First-principles data

Formula; Space group; Functional; Remark; Result
zirconium tin sulfide ZrSn2S6; C2/m, no. 12; r2SCAN+D3(BJ); -; "hole mass (harmonic mean over directions) 0.761 m_e; shear modulus (Hill average) 21.12 GPa; Young's modulus (Hill average) 52.72 GPa; Poisson's ratio (Hill average) 0.248"
Sc2InAl2N5; C2/m; optB88-vdW; -; hole mass (harmonic mean over directions) 0.603 m_e
cadmium lead selenide Cd3PbSe4; R3m, no. 160; optB88-vdW; -; hole mass (harmonic mean over directions) 0.780 m_e
SrBiBS4; C2/m, no. 12; rev-vdW-DF2; -; hole mass (harmonic mean over directions) 0.639 m_e
Sr7MgSi4; P-43m; LMBJ; -; hole mass (harmonic mean over directions) 0.850 m_e
Ga5AlP4Sb2; Pmm2; r²SCAN; -; hole mass (harmonic mean over directions) 0.245 m_e
Zn2Cd2SeS2Te; Cm, no. 8; r²SCAN; -; "hole mass (harmonic mean over directions) 0.310 m_e; highest zone-centre vibration of the computed cell 281.3 cm⁻¹; energy of mixing from Zn4SeS2Te and Cd4SeS2Te in the Cm structure 3.422 meV/atom"
MgCd5HfO8; Immm; HLE16; doubtful; hole mass (harmonic mean over directions) 1.156 m_e
CaB2Se4; Cccm, no. 66; HSE; doubtful; hole mass (harmonic mean over directions) 0.503 m_e
Ga5N3O3; Pmm2, no. 25; MS0; doubtful; hole mass (harmonic mean over directions) 2.434 m_e
CdZn5Se3Te3; P3m1, no. 156; r²SCAN; -; hole mass (harmonic mean over directions) 0.339 m_e
cesium silver iodide CsAgI2; P4/nmm, no. 129; LDA+SOC; -; hole mass (harmonic mean over directions) 0.645 m_e
CsK2AgO2; I4/mmm; v2-sregTM; -; hole mass (harmonic mean over directions) 2.343 m_e
In3GaSe2S2; R3m; PBEsol+D3; -; "hole mass (harmonic mean over directions) 0.170 m_e; shear modulus (Hill average) 20.96 GPa; Young's modulus (Hill average) 53.31 GPa; elastic constant C11 81.11 GPa; elastic constant C12 28.18 GPa"
ScVO4; Cmcm; r²SCAN; doubtful; hole mass (harmonic mean over directions) 2.003 m_e
beryllium magnesium tin antimonide BeMgSn2Sb4; I-42m, no. 121; HSE; doubtful: the gap is so narrow that the bands may be inverted; hole mass (harmonic mean over directions) 0.111 m_e
Cd2Sn2AsP3; C2; mBJ; -; hole mass (harmonic mean over directions) 0.207 m_e
YInO3; R3c; r²SCAN; -; "hole mass (harmonic mean over directions) 2.113 m_e; highest zone-centre vibration of the computed cell 595.2 cm⁻¹; energy of mixing from In2O3 and Y2O3 in the R-3c structure 10.89 meV/atom"
magnesium indium oxide Mg3In2O6; R3m, no. 160; LDA; -; hole mass (harmonic mean over directions) 2.340 m_e
AuAgF6; P312; GGA-PBEsol; doubtful; hole mass (harmonic mean over directions) 1.085 m_e
Zr2PtS2Se4; P3m1, no. 156; r2SCAN+rVV10; -; "hole mass (harmonic mean over directions) 0.286 m_e; shear modulus (Hill average) 27.62 GPa; Young's modulus (Hill average) 67.22 GPa; elastic constant C11 142.2 GPa; elastic constant C12 32.92 GPa"
copper gold fluoride Cu3AuF8; C2/m, no. 12; r2SCAN+D3(BJ); "not the ground state; doubtful"; hole mass (harmonic mean over directions) 5.640 m_e
silver barium strontium antimonide Ag2BaSrSb2; P-4m2, no. 115; LDA; doubtful; hole mass (harmonic mean over directions) 0.227 m_e
CsTl2InCl6; R3; GGA-PBEsol; -; "hole mass (harmonic mean over directions) 2.005 m_e; shear modulus (Hill average) 3.51 GPa; Young's modulus (Hill average) 9.82 GPa; elastic constant C11 24.83 GPa; elastic constant C12 20.07 GPa"